Crystal & Symmetry & Case & Method & Remark & Substitution energy [eV] \\
\hline
La6SnP2Se3 & No. 2 & point defect Te_Se (site 1 of 2), 1 in 9 & r2SCAN meta-GGA & - & 1.04 \\
LiPd2 & No. 227 & point defect Ag_Li, 1 in 8 & PET-OMat-S (machine-learned potential) & - & 0.87 \\
MgScSe2 & No. 164 & point defect S_Se (next to 3 Mg and 3 Sc), 1 in 18 & rMS-RPBEl & - & -0.29 \\
rhombohedral β-CuCNS & - & point defect Ga_C, 1 in 8 & r2SCAN meta-GGA & - & 1.70 \\
MgHfZrZn & No. 99 & point defect Ta_Hf, 1 in 8 & HSE06 hybrid DFT & - & 0.88 \\
ZrTi2H4 & No. 227 & point defect Hf_Ti, 1 in 16 & r2SCAN+SOC & - & 0.38 \\
copper molybdate-III & - & point defect Re_Cu, 1 in 4 & r2SCAN meta-GGA & not the ground state; doubtful: the run may have ended in a false, metastable or unconverged electronic or spin state & -1.12 \\
Ni3Sn-type Ni3In & - & point defect Ca_In, 1 in 6 & PET-OMat-S (machine-learned potential) & - & 0.78 \\